Crystal; Space group; Case; Method; Remark; Isotropic component of the ¹⁷⁷Hf hyperfine tensor [MHz]; ¹⁷⁷Hf anisotropic hyperfine parameter b (A∥ = a + 2b) [MHz]
monoclinic HfO₂; P2₁/c, no. 14; vacancy-In pair (V_O–In_Hf), charge -2, spin 1/2, on the O site with 3 Hf at a mean 2.08 Å, about C1 symmetry, nucleus: Hf with 6 O at 2.10 to 2.24 Å, with the most spin; DD-PBE0 on HSE06 geometries; "hardly checked against measurements for such a metal; the orbital term is left out, and may be large; the isotropic part lacks core polarization"; -26.5; 8.81